| Crystal | Case | Theory | Remark | Result |
|---|---|---|---|---|
| Σ9 (111)/(-1-15)[1-10] asymmetric tilt grain boundary in rock-salt TaC | - | DFT (PBEsol) | not checked against measurements | grain boundary formation energy 2.082 J/m² |
| the gas-phase reaction SnCl3(OMe) → SnHCl3 + HCHO | - | transition-state theory on ωB97M-V//PBE0-D3(BJ) | not checked against measurements | base-10 logarithm of the high-pressure limiting rate constant (in s⁻¹) at 200 °C -12.5; base-10 logarithm of the high-pressure limiting rate constant (in s⁻¹) at 300 °C -8.0; base-10 logarithm of the high-pressure limiting rate constant (in s⁻¹) at 400 °C -4.8 |
| cyclo[CCCH2CH2CCHCH2CH2]* → cyclo[CCCH2CH2CCCH2CH2]* + H* on Ir(211) | - | RPBE//rev-vdW-DF2 | a much lower path may exist | reaction barrier measured from the adsorbed reactant 1.44 eV |
| V_O near the interfaces of a Hf0.5Zr0.5O2/SiO2 bilayer on Si(001) | 4.7 Å into the amorphous Hf0.5Zr0.5O2 from interface 3, the second interface of SiO2 with Hf0.5Zr0.5O2, at a site bonded to 2 Hf + 1 Zr | HSE06 hybrid DFT | one site in one model; one charge is only metastable; the glass itself may hold the carrier; includes a wider rearrangement of the stack; not converged with the cell's size; a lower structure may be missing; this method missed its lab check; includes rebonding | configuration coordinate displacement ΔQ for the +2/+1 transition 13.5 amu^½ Å |
| InAs (indium arsenide) | F at an interstitial site (F_i) | DD-RSH-CAM | - | distance between F and its nearest neighbor As in the +1 charge state 1.84 Å; distance between F and its nearest neighbor In in the -1 charge state 2.42 Å |
| amorphous Si3N4 with 4.3 NH2 and 4.3 NH per nm² | bis(cyclopentadienyl)ruthenium adsorbed on a full inhibitor layer of butanal (bound by butanal → C4H8O*; 0.9 per nm²), 1.16 nm² cell | r2SCAN+rVV10 | one patch of a glass that a learned potential made; the slab has a lower form | minimum C(molecule)–H(surface) distance 2.37 Å; vertical distance of the precursor's Ru above the undisturbed layer's highest heavy atom -1.9 Å; sum of the Bader net atomic charges over the adsorbed molecule 0.01 e |
| the reaction HCl* → Cl* + H* on Si-terminated MnP-type RhSi(011) (axes b < a < c) | - | rev-vdW-DF2 | - | breaking Cl-H bond distance at the TS 1.41 Å; transition-state imaginary-mode wavenumber with immobile slab atoms, sign dropped 112 cm⁻¹; Q_ads^TS (Bader, net) -0.12 e; ZPVE correction to the forward barrier height -0.04 eV |
| hydrogen-terminated Si(001)-2×1 surface | neutral Pb atom on Si's site, slab area 2.36 nm² per cell | r2SCAN+rVV10 | - | mean length of the Pb atom's bonds to the host (in the top atomic layer) 2.64 Å; mean length of the Pb atom's bonds to the host (in the second atomic layer) 2.62 Å; mean length of the Pb atom's bonds to the host (in the third atomic layer (between the dimer rows)) 2.60 Å; mean length of the Pb atom's bonds to the host (in the third atomic layer (under a dimer row)) 2.58 Å; mean length of the Pb atom's bonds to the host (in the fourth atomic layer (between the dimer rows)) 2.60 Å; mean length of the Pb atom's bonds to the host (in the fourth atomic layer (under a dimer row)) 2.56 Å |